Calculated properties

Within r2SCAN+U, AgZnNi2F8 (C2/m) is found to have an elastic constant C46 of 0.0 GPa.

S8SrW6 (R-3, no. 148) was studied in DFT (r2SCAN), where its L* equals 69, its CIE 1976 a* coordinate equals -5, its CIELAB b* equals -2 and its chroma (C*ab) equals 6.

C23H32N4 (P1, no. 1) was studied in r2SCAN+rVV10, where its B/G ratio equals 2.03, its longitudinal sound velocity equals 3.80 km s⁻¹, its transverse wave speed cT equals 2.07 km s⁻¹, its Debye velocity equals 2.31 km s⁻¹, its Debye characteristic temperature equals 339 K and its κL,min equals 1.1 W/m-K.

Within DFT (r2SCAN), AuIrZr4 (P4/mmm, no. 123) is found to have a mean atomic volume of 20 Å^3/atom.